First-principles data

Task: estimate the DFT-PBEsol result for zirconium titanium palladium silicide (Zr2TiPdSi4) [Pm] (+1.5% uniaxial strain along [001]).
Answer: electronic density of states near the Fermi level (within about 0.2 eV) 0.401 states/eV per atom, energy difference ΔE with respect to the unstrained lattice 1.009 meV per atom and uniaxial stress σ (positive in tension) 1.303 GPa

Task: estimate the DFT (LDA) result for a sheet of iridium oxide (IrO2).
Answer: WF 6.56 eV